Computed values

Compound; Theory; Computed smallest direct gap [eV]; experimental value
cotunnite-type barium fluoride; HSE06@PBE; 9.352; BaF2 (fluorite, Fm-3m): smallest direct gap = 11.0 eV (single crystal, Γ15-Γ1 interband transition, above exciton peak, reflection spectra)